Calculated properties

| compound | space group | case | functional | unit-cell edge length a [Å] | length of lattice vector c [Å] | D_calc [g/cc] | ⟨d_NN⟩ [Å] | d_min(Mg–first shell) [Å] | maximum first-shell Mg–neighbour separation r_max [Å] |
|---|---|---|---|---|---|---|---|---|---|
| tetragonal MgPbO₂ | P4/nmm | [001] axis strained uniaxially by +1.6% | PBEsol | 3.976 | 9.249 | 5.984 | 2.155 | 1.989 | 1.989 |